Computed values

Within r²SCAN+rVV10, YIn3Se6 [P21/m] is found to have a cell volume per atom of 24.7 Å^3/atom. Within r²SCAN+U+rVV10, Na6CoBr8 [R-3m, #166] is found to have a cell volume per atom of 26.5 Å^3/atom. Ir6ZnAl5 [Cmmm, #65] was studied in r2SCAN, where its cell volume per atom equals 13.4 Å^3/atom. SrIr2InSn [P4/nmm, #129] was studied in r2SCAN, where its cell volume per atom equals 22.2 Å^3/atom. Within r²SCAN+rVV10, Ag3BrCl4 [Cc, #9] is found to have a cell volume per atom of 24.4 Å^3/atom. Within r2SCAN, SrAsO3 [P1, #1] is found to have a cell volume per atom of 16.8 Å^3/atom. Within r2SCAN, Rh4Zn3Ge [R-3m, #166] is found to have a cell volume per atom of 13.3 Å^3/atom. Sc(SeH)Se [Pmn2_1, #31] was studied in r²SCAN+rVV10, where its cell volume per atom equals 21.1 Å^3/atom. Au4In3Sn3 [P3m1, #156] was studied in r2SCAN, where its cell volume per atom equals 23.6 Å^3/atom. NaHIBr [Cm, #8] was studied in r²SCAN+rVV10, where its cell volume per atom equals 27.7 Å^3/atom. CaMg14Sb [Amm2, #38] was studied in r2SCAN, where its cell volume per atom equals 23.5 Å^3/atom. Within r²SCAN+rVV10, C14H20O2 [P2_1/c, #14] is found to have a cell volume per atom of 8.7 Å^3/atom.